First-principles data

We ran DFT (PBEsol) on intermetallic LiZn2 (P63/mmc) (remark: doubtful) and found that its density of states within about 0.4 eV of the Fermi level is 0.284 states/eV per atom. When Si3C2Ge (P3m1) is calculated with DFT (PBEsol), the density of states within about 0.4 eV of the Fermi level is 0.169 states/eV per atom. When MgCr6Al2GaAs3 (P-6m2) (+1% biaxial strain in the (0001) plane) is calculated with TPSS, the density of states within about 0.4 eV of the Fermi level is 0.702 states/eV per atom. We ran DFT (PBEsol) on VO2 (vanadium oxide) (P21/c) and found that its density of states within about 0.4 eV of the Fermi level is 0.434 states/eV per atom, its spin polarisation near the Fermi level is 90.37 % and its largest spin moment on one atom is 1.039 μB. We ran r2SCAN+rVV10 on Sn4GeSi7 (Cm) (+1% uniaxial strain along [010]) and found that its density of states within about 0.4 eV of the Fermi level is 0.098 states/eV per atom. When Fe2Co3PtNi6 (Pm) (+2% biaxial strain in the (010) plane, other dimensions held) is calculated with optB88-vdW, the density of states within about 0.4 eV of the Fermi level is 1.085 states/eV per atom, the spin polarisation near the Fermi level is -55.24 % and the largest spin moment on one atom is 2.830 μB. We ran r2SCAN meta-GGA on TaVSi4 (P2) (+3% biaxial strain in the (001) plane) and found that its density of states within about 0.4 eV of the Fermi level is 0.385 states/eV per atom. When Mo3SnS8 (molybdenum tin sulfide) (P-6m2) is calculated with rev-vdW-DF2, the density of states within about 0.4 eV of the Fermi level is 0.093 states/eV per atom.